Computed values

Q: What does DFT-r2SCAN give for interstitial hydrogen segregated at the Er3Si5(0001)/Si(111) interface (1.3×10¹⁴ cm⁻²) (remark: an idealized interface; this method failed its lab check)?
A: The energy of an interstitial in bulk Si relative to the main interface site is 2.54 eV, the ΔE (interface interstitial minus main interface site) is 0.00 eV and the ΔE (main interface site → interstitial site in bulk Er3Si5) is 0.64 eV.

Task: estimate the r2SCAN+rVV10 with HSE06 band edges result for hexagonal InGaO3(0001)/rhombohedral Th3N4(0001).
Answer: VBO (InGaO3 relative to Th3N4) -3.30 eV and CBO (InGaO3 relative to Th3N4) -2.23 eV